With DFT-PBEsol, we obtain for MoCrSi2 in P21 (remark: doubtful) a magnetic moment of 0.28 μB/atom.
Calculations on a V_{O}^× center (site 1 of 2) in orthorhombic GeSiO4 in C222_1 (24-atom cell) with DFT-PBE yield a calculated widest gap near the Fermi level of 4.645 eV and a calculated gap between filled and empty levels of 4.645 eV.
With DFT (r2SCAN), we obtain for Bi substituting for Sb (site 4 of 4) in BaCaSb4 in Pm (1 in 16) (remark: doubtful: it includes the strain energy of another functional's geometry) a substitution energy of 0.12 eV.
With hybrid DFT (HSE06), we obtain for the (0001) surface of Sc2O3 in P-3m1 (22.2 Å film) a calculated band gap of 5.37 eV. Measurements on bulk Sc2O3 (cubic, Ia-3) find a band gap of 6.0 eV.
With DFT-PBEsol, we obtain for WP in P-6m2 a lattice constant a of 3.215 Å, a lattice constant c of 3.193 Å, a density of 12.47 g/cm³, a mean distance to the nearest neighbour of 2.449 Å and a shortest distance between two atoms of 2.449 Å. In the lab, WP (MnP type, Pnma) shows a density of 12.06 g/cm³ (direct density measurement).
Calculations on rock-salt KCl in Fm-3m with DFT (LDA) yield a calculated widest gap near the Fermi level of 4.982 eV and a calculated gap between filled and empty levels of 4.982 eV. In the lab, it shows a band gap of 8.5 eV (NaCl structure, approximate value).
Calculations on a V_{Sr}^× center in cubic Sr4Bi3 in I-43d (28-atom cell, Bi-rich) with WC (remark: doubtful: it includes the strain energy of another functional's geometry) yield a formation energy of 1.78 eV.
With DFT-PBEsol, we obtain for the (001) surface plane of monoclinic Mg2ZnO3 in C2/m (5.7 Å film) an electron affinity of 3.81 eV.
Calculations on a neutral Ti vacancy in rock-salt TiC in Fm-3m (32-atom cell) with r2SCAN+rVV10 yield a density of states within about 0.4 eV of the Fermi level of 0.227 states/eV per atom.
With DFT-PBEsol, we obtain for α-CTa2 a calculated band gap of 0.00 eV. Experiment gives CTa2 (P-3m1) a band gap of 0 eV (a metal, no gap).
With DFT-PBE, we obtain for rhombohedral HfTiC2 in R-3m a lattice constant a of 3.188 Å, a lattice constant c of 15.54 Å, a density of 9.124 g/cm³, a mean distance to the nearest neighbour of 2.232 Å and a shortest distance between two atoms of 2.214 Å.
Calculations on monoclinic CoPtSi2 in P2_1 with DFT-PBEsol yield a density of states within about 0.2 eV of the Fermi level of 0.403 states/eV per atom.
With vdW-DF, we obtain for KNb4O5F in P4/mmm a density of states within about 0.4 eV of the Fermi level of 0.244 states/eV per atom.
With DFT-PBE, we obtain for orthorhombic Mo3WSi8 in Immm a calculated band gap of 0.00 eV.
With revPBE, we obtain for the (100) surface plane of tetragonal PdAg3 in I4/mmm (8.2 Å film) (remark: doubtful: it includes the strain energy of another functional's geometry) a surface energy of 0.81 J/m2.
With DFT-PBEsol, we obtain for the (001) surface plane of rock-salt NiO (8.2 Å film) (remark: doubtful) a mean distance to the nearest neighbour of 1.970 Å, a distance between the film's outermost nuclei of 6.424 Å and a shortest distance between two atoms of 1.938 Å.